Computed values

We ran r2SCAN on the coherent (111) twin boundary in Ru (Fm3̄m) (ε_∥ = +2% (biaxial, in-plane, tension positive)) (remark: not checked against measurements) and found that its fault energy per unit area is -333 mJ/m².
When the etch step (*O)2SiF2 + Cl(g) → (*O)SiClF2 + *O• (Cl• breaking the Si-O back bond, from the Si side; once the site has reacted with 1 HF) on amorphous SiO₂ film surface carrying 4.1 fluorine atoms per nm² (initial first coordination shell of one Si: F at 1.56, 1.57 Å and O at 1.60, 1.60 Å, in-plane cell area 1.45 nm²) is calculated with ωB97M-V//r2SCAN+rVV10 (remark: r2SCAN+rVV10 missed its lab check on barriers; one patch of a glass that a learned potential made; one site of one small amorphous model; semilocal DFT tends to lower or remove radicals' barriers; the surface is metastable, as it has a lower form), the activation barrier relative to the adsorbed state is 1.40 eV, the reverse barrier is 0.09 eV and the highest overall barrier between any state and a later state on the energy profile is 1.40 eV.